DFT results

CHGNet 0.3.0 (machine-learned potential) run on β-lead dioxide, (001)-plane biaxial strain: +2% finished: ΔE vs. the undeformed cell = 4.170 meV atom⁻¹, average in-plane stress (tensile positive) = 1.836 GPa
DFT (r2SCAN) run on antiperovskite SnCa₃O (space group #221) finished: ν_VRH = 0.169, polycrystalline P-wave velocity = 5.856 km/s, polycrystalline shear wave velocity = 3.697 km/s, θ_D^el = 429.1 K
rev-vdW-DF2 run on InBiSb2S3Te3 (space group Pm) finished: computed band gap = 0.2 eV
PET-OMat-S (machine-learned potential) run on AuPt₄Tb (space group #216) finished: K_0 = 173 GPa
M06-SX run on AuMoZr₂ (space group #123) finished: DOS near E_F (about ±0.2 eV) = 0.445 states/eV per atom, mean Fermi velocity ⟨v_F⟩ = 6.672 10⁵ m/s
DFT (PBEsol) run on Hg₄AgBa₂Sb₃ (space group #115) finished: volume = 29 Å3/atom
DFT (LDA) run on NiCoZr (space group #63), same cell size and shape as TaCoNi finished: DOS near E_F (about ±0.2 eV) = 0.794 states/eV per atom
PET-OMat-S (machine-learned potential) run on CoMoWTi (space group #44) finished: VRH shear modulus G = 67.15 GPa, Hill Young's modulus E_H = 181.4 GPa, ν_VRH = 0.351, polycrystalline P-wave velocity = 5.186 km/s, polycrystalline shear wave velocity = 2.486 km/s, θ_D^el = 339.2 K